Simulation summary

* CuPdSr2N (space group P4/mmm): DFT (r2SCAN) bulk modulus 68 GPa